First-principles data

Compound & Symmetry & Theory & Remark & Result \\
\hline
ScAlO3 & R-3 & r2SCAN meta-GGA & - & ω_max 801 cm⁻¹; highest longitudinal-optic mode frequency at the Brillouin zone centre 801 cm⁻¹; first moment of the normalized phonon density of states 424 cm⁻¹; T_D derived from the average phonon frequency 813 K; max. phononic bandgap width 0 cm⁻¹; zero-point energy 78.8 meV atom⁻¹ \\
MgSbAsO6 & P-31c & r2SCAN meta-GGA & - & ω_max 755 cm⁻¹; highest longitudinal-optic mode frequency at the Brillouin zone centre 755 cm⁻¹; first moment of the normalized phonon density of states 429 cm⁻¹; T_D derived from the average phonon frequency 823 K; max. phononic bandgap width 8 cm⁻¹; zero-point energy 79.8 meV atom⁻¹ \\
Ba2 Cu1 O6 U1 & I4/m & r2SCAN meta-GGA & - & ω_max 729 cm⁻¹; first moment of the normalized phonon density of states 262 cm⁻¹; T_D derived from the average phonon frequency 502 K; max. phononic bandgap width 12 cm⁻¹; zero-point energy 48.6 meV atom⁻¹; specific heat at constant volume at 298 K 0.315 J/(g K) \\
As2 Ba2 O1 Zn2 & C2/m & r2SCAN meta-GGA & - & ω_max 458 cm⁻¹; highest longitudinal-optic mode frequency at the Brillouin zone centre 458 cm⁻¹; first moment of the normalized phonon density of states 147 cm⁻¹; T_D derived from the average phonon frequency 281 K; max. phononic bandgap width 95 cm⁻¹; zero-point energy 27.2 meV atom⁻¹ \\
defect chalcopyrite ZnGa2Se4 & I-4 & r2SCAN meta-GGA & - & ω_max 273 cm⁻¹; highest longitudinal-optic mode frequency at the Brillouin zone centre 273 cm⁻¹; first moment of the normalized phonon density of states 160 cm⁻¹; T_D derived from the average phonon frequency 306 K; max. phononic bandgap width 0 cm⁻¹; zero-point energy 29.7 meV atom⁻¹ \\
Gd2 O15 W4 & P2₁/c & r2SCAN meta-GGA & - & ω_max 1011 cm⁻¹; highest longitudinal-optic mode frequency at the Brillouin zone centre 1011 cm⁻¹; first moment of the normalized phonon density of states 375 cm⁻¹; T_D derived from the average phonon frequency 719 K; max. phononic bandgap width 344 cm⁻¹; zero-point energy 69.7 meV atom⁻¹ \\
CuGaCl4 & P-42c & r2SCAN meta-GGA & - & ω_max 384 cm⁻¹; first moment of the normalized phonon density of states 168 cm⁻¹; T_D derived from the average phonon frequency 322 K; max. phononic bandgap width 97 cm⁻¹; zero-point energy 31.2 meV atom⁻¹; specific heat at constant volume at 298 K 0.505 J/(g K) \\
Ni3 Ta1 & Pmmn & r2SCAN meta-GGA & - & ω_max 287 cm⁻¹; first moment of the normalized phonon density of states 188 cm⁻¹; T_D derived from the average phonon frequency 360 K; max. phononic bandgap width 0 cm⁻¹; zero-point energy 34.9 meV atom⁻¹; specific heat at constant volume at 298 K 0.260 J/(g K) \\
SrTiTeO6 & P312 & r2SCAN meta-GGA & - & ω_max 736 cm⁻¹; highest longitudinal-optic mode frequency at the Brillouin zone centre 736 cm⁻¹; first moment of the normalized phonon density of states 380 cm⁻¹; T_D derived from the average phonon frequency 729 K; max. phononic bandgap width 41 cm⁻¹; zero-point energy 70.6 meV atom⁻¹ \\
Heusler CeCu₂In & - & r2SCAN meta-GGA & - & ω_max 161 cm⁻¹; first moment of the normalized phonon density of states 105 cm⁻¹; T_D derived from the average phonon frequency 201 K; max. phononic bandgap width 19 cm⁻¹; zero-point energy 19.5 meV atom⁻¹; specific heat at constant volume at 298 K 0.255 J/(g K) \\
Fe2 In2 O7 & Fd3̄m & r2SCAN+U & may be too low, without LO-TO splitting & ω_max 658 cm⁻¹ \\
Gd2 O5 Si1 & C2/c & r2SCAN meta-GGA & - & ω_max 1039 cm⁻¹; highest longitudinal-optic mode frequency at the Brillouin zone centre 1034 cm⁻¹; first moment of the normalized phonon density of states 390 cm⁻¹; T_D derived from the average phonon frequency 749 K; max. phononic bandgap width 266 cm⁻¹; zero-point energy 72.6 meV atom⁻¹ \\
F6 Hg4 O1 & P6₃mc & r2SCAN meta-GGA & - & ω_max 520 cm⁻¹; highest longitudinal-optic mode frequency at the Brillouin zone centre 520 cm⁻¹; first moment of the normalized phonon density of states 188 cm⁻¹; T_D derived from the average phonon frequency 361 K; max. phononic bandgap width 42 cm⁻¹; zero-point energy 35.0 meV atom⁻¹ \\
Ba2 O5 Se1 & I4mm & r2SCAN meta-GGA & - & ω_max 830 cm⁻¹; highest longitudinal-optic mode frequency at the Brillouin zone centre 830 cm⁻¹; first moment of the normalized phonon density of states 320 cm⁻¹; T_D derived from the average phonon frequency 614 K; max. phononic bandgap width 171 cm⁻¹; zero-point energy 59.5 meV atom⁻¹ \\
La3CuSiSe7 & P63 & r2SCAN+rVV10 & - & ω_max 452 cm⁻¹; highest longitudinal-optic mode frequency at the Brillouin zone centre 449 cm⁻¹; first moment of the normalized phonon density of states 152 cm⁻¹; T_D derived from the average phonon frequency 292 K; max. phononic bandgap width 168 cm⁻¹; zero-point energy 28.3 meV atom⁻¹ \\
mullite-type GdMn₂O₅ & - & r2SCAN+U & - & ω_max 714 cm⁻¹; highest longitudinal-optic mode frequency at the Brillouin zone centre 708 cm⁻¹; first moment of the normalized phonon density of states 383 cm⁻¹; T_D derived from the average phonon frequency 734 K; max. phononic bandgap width 0 cm⁻¹; zero-point energy 71.1 meV atom⁻¹ \\
Fe2 Si1 & P3̄m1 & r2SCAN meta-GGA & - & ω_max 400 cm⁻¹; first moment of the normalized phonon density of states 280 cm⁻¹; T_D derived from the average phonon frequency 537 K; max. phononic bandgap width 0 cm⁻¹; zero-point energy 52.1 meV atom⁻¹; specific heat at constant volume at 298 K 0.457 J/(g K) \\
S3 V1 & P2₁/m & r2SCAN+rVV10 & - & ω_max 613 cm⁻¹; first moment of the normalized phonon density of states 266 cm⁻¹; T_D derived from the average phonon frequency 509 K; max. phononic bandgap width 182 cm⁻¹; zero-point energy 49.4 meV atom⁻¹; specific heat at constant volume at 298 K 0.581 J/(g K) \\
Br3 Ca2 O2 & C2/m & r2SCAN+rVV10 & - & ω_max 1161 cm⁻¹; first moment of the normalized phonon density of states 200 cm⁻¹; T_D derived from the average phonon frequency 384 K; max. phononic bandgap width 733 cm⁻¹; zero-point energy 37.2 meV atom⁻¹; specific heat at constant volume at 298 K 0.448 J/(g K) \\
K1 Sb1 Sn1 & P6₃mc & r2SCAN+rVV10 & - & ω_max 182 cm⁻¹; first moment of the normalized phonon density of states 104 cm⁻¹; T_D derived from the average phonon frequency 200 K; max. phononic bandgap width 12 cm⁻¹; zero-point energy 19.4 meV atom⁻¹; specific heat at constant volume at 298 K 0.261 J/(g K) \\
Sr2Ag(AsO4)2 & C2/m & r2SCAN meta-GGA & - & ω_max 911 cm⁻¹; highest longitudinal-optic mode frequency at the Brillouin zone centre 895 cm⁻¹ \\
NASICON Na₄Zr₂Si₃O₁₂ & - & r2SCAN meta-GGA & - & ω_max 1104 cm⁻¹; highest longitudinal-optic mode frequency at the Brillouin zone centre 1104 cm⁻¹; first moment of the normalized phonon density of states 400 cm⁻¹; T_D derived from the average phonon frequency 767 K; max. phononic bandgap width 270 cm⁻¹; zero-point energy 74.4 meV atom⁻¹ \\
Bi1 K2 Sc1 Te4 & P2/m & r2SCAN+rVV10 & - & ω_max 223 cm⁻¹; highest longitudinal-optic mode frequency at the Brillouin zone centre 222 cm⁻¹; first moment of the normalized phonon density of states 104 cm⁻¹; T_D derived from the average phonon frequency 199 K; max. phononic bandgap width 0 cm⁻¹; zero-point energy 19.3 meV atom⁻¹ \\
Au2 Ba1 Ge1 S2 Se2 & C2 & r2SCAN+rVV10 & - & ω_max 378 cm⁻¹; highest longitudinal-optic mode frequency at the Brillouin zone centre 378 cm⁻¹; first moment of the normalized phonon density of states 152 cm⁻¹; T_D derived from the average phonon frequency 292 K; max. phononic bandgap width 33 cm⁻¹; zero-point energy 28.3 meV atom⁻¹ \\